First-principles data

We ran r²SCAN+rVV10 on a surface Ga atom (bonded to 3 O, and to O of the adsorbate; 0.1 Å below the adsorbate-free surface's top heavy atom) beside the adsorbed product of the step H2O → OH* + H* (H2O dissociates at a bond to H) on bare β-Ga₂O₃ (010) surface (0.73 nm⁻² coverage) (remark: the surface is metastable, as it has a lower form; the product may have lower forms) and found that its shortest Ga–O bond is 1.80 Å, its maximum bond distance r_max(Ga–O) is 1.89 Å and its r(Ga_surf–O_ads) is 1.89 Å.